| compound | space group | functional | result |
|---|---|---|---|
| hexagonal Au2 Ga2 Zn1 | P6$_{3}$/mmc, hexagonal | r2SCAN | d$_{NN}$(Au–Ga) 2.58 Å; d$_{NN}$(Au–Zn) 2.71 Å |
| tetragonal Ni1 Sb2 Sm1 | P4/nmm, tetragonal | r2SCAN | d$_{NN}$(Ni–Sb) 2.53 Å; Sb–Sb nearest-neighbor distance 3.09 Å; d$_{NN}$(Sm–Ni) 3.19 Å |
| orthorhombic Au1 Ge2 Mn2 | Pmma, orthorhombic | r2SCAN | d$_{NN}$(Mn–Ge) 2.58 Å; Au–Au nearest-neighbor distance 2.68 Å |
| C14H18Br2N2 | P1 | r²SCAN+rVV10 | d$_{NN}$(H–N) 1.05 Å; d$_{NN}$(C–H) 1.08 Å; d$_{NN}$(C–N) 1.33 Å; C–C nearest-neighbor distance 1.36 Å; d$_{NN}$(H–Br) 2.14 Å |
| orthorhombic Ca11 Mg9 Zn4 | Cmmm, orthorhombic | r2SCAN | d$_{NN}$(Ca–Zn) 3.07 Å; d$_{NN}$(Mg–Zn) 3.18 Å; d$_{NN}$(Ca–Mg) 3.36 Å |
| monoclinic As2 Ti1 | C2/m, monoclinic | r2SCAN | As–As nearest-neighbor distance 2.57 Å; d$_{NN}$(Ti–As) 2.60 Å |
| monoclinic Cr4 F11 O1 | C2, monoclinic | r²SCAN+U | d$_{NN}$(Cr–O) 1.78 Å; d$_{NN}$(Cr–F) 1.90 Å |
| rhombohedral Bi3 Np1 S8 Tl3 | R$\bar{3}$m, rhombohedral | r²SCAN+rVV10 | d$_{NN}$(Np–S) 2.71 Å; d$_{NN}$(Bi–S) 2.82 Å; d$_{NN}$(Tl–S) 3.17 Å |
| monoclinic Cs3 Ho2 La1 Se6 | C2/m, monoclinic | r²SCAN+rVV10 | d$_{NN}$(Ho–Se) 2.88 Å; d$_{NN}$(La–Se) 3.00 Å; d$_{NN}$(Cs–Se) 3.52 Å |
| monoclinic Cl6 Co1 Tl1 V1 | C2, monoclinic | r²SCAN+U+rVV10 | d$_{NN}$(V–Cl) 2.37 Å; d$_{NN}$(Co–Cl) 2.42 Å; d$_{NN}$(Tl–Cl) 3.13 Å |
| La2NiGeN | P21/m | r2SCAN | d$_{NN}$(Ni–N) 1.88 Å; d$_{NN}$(Ni–Ge) 2.39 Å; d$_{NN}$(La–N) 2.40 Å |
| monoclinic Ba1 H6 N3 Rb1 | C2/c, monoclinic | r2SCAN | d$_{NN}$(N–H) 1.02 Å; d$_{NN}$(Ba–N) 2.79 Å; d$_{NN}$(Rb–N) 3.03 Å |